{"compound": "Cu2CdSnS2Se2", "space_group": "Fmm2, No. 42", "system": "Cl-for-Se substitution (ClSe), 1 in 8", "method": "r²SCAN+SOC", "remark": "doubtful: it includes the strain energy of another functional's geometry", "substitutional energy [eV]": 0.1}
{"compound": "AgCuAsO4", "space_group": "I-4, No. 82", "system": "neutral antisite Cu on the Ag sublattice (CuAg), 28-atom cell", "method": "BEEF-vdW", "total spin magnetic moment of the cell [μ_B]": 3.927, "largest on-site spin moment [μ_B]": 0.510}
{"compound": "(100) CaMn2NP surface", "space_group": "Cmcm, No. 63", "system": "5.3 Å film", "method": "r²SCAN", "calculated band gap E_g [eV]": 0.0}
{"compound": "(111) Cs2WBr6 surface", "space_group": "Fm-3m, No. 225", "system": "12.2 Å film", "method": "optB88-vdW", "average DOS within approximately ±0.2 eV of the Fermi level [states/eV per atom]": 1.447}
{"compound": "Zr6CuAs2", "system": "(10-10) thin film, about 13 Å thick (on the ordered crystal's own axes), with Hf for the outermost Zr", "method": "HSE", "workfunction [eV]": 3.7}
{"compound": "Mg2Zn2STe3", "space_group": "Pm, No. 6", "system": "I-for-S substitution (IS), 1 in 4", "method": "GGA-PBEsol", "remark": "doubtful", "substitutional energy [eV]": 1.7}
{"compound": "Y4Zn3Ga", "space_group": "R-3m, No. 166", "method": "r²SCAN", "stiffness matrix element C33 [GPa]": 136.7, "stiffness matrix element C44 [GPa]": 36.86, "Poisson's ratio ν_H in the Hill approximation": 0.245, "polycrystalline longitudinal elastic wave velocity v_l [km s⁻¹]": 4.632, "transverse wave speed c_T in a polycrystalline solid [km s⁻¹]": 2.693, "θ_D from elastic constants [K]": 314.2}
{"compound": "(110) Y4ZnAl3 surface", "space_group": "P4/mmm, No. 123", "system": "5.0 Å film", "method": "r²SCAN+SOC", "remark": "doubtful", "average DOS within approximately ±0.2 eV of the Fermi level [states/eV per atom]": 0.723}
{"compound": "LaScTiIr2", "space_group": "I-4m2, No. 119", "method": "GGA-PBEsol", "formation enthalpy [eV/atom]": -0.7}
{"compound": "Ca2AgAl7", "space_group": "C222, No. 21", "system": "Zn-for-Al substitution (ZnAl) (site 4 of 5), 1 in 21", "method": "GGA-PBEsol", "average DOS within approximately ±0.4 eV of the Fermi level [states/eV per atom]": 0.292}
{"compound": "tetragonal Ru2Ge3", "system": "Ti-for-Ru substitution (TiRu) (site 1 of 3), 1 in 16", "method": "r²SCAN+D3(BJ)-ATM", "remark": "doubtful: it includes the strain energy of another functional's geometry", "substitutional energy [eV]": 1.4}
{"compound": "SrCuTeO6", "space_group": "P312, No. 149", "system": "neutral Te interstitial (Te_{i}), 27-atom cell, from the pure elements", "method": "HSE", "remark": "doubtful: it includes the strain energy of another functional's geometry", "E_f [eV]": -7.8}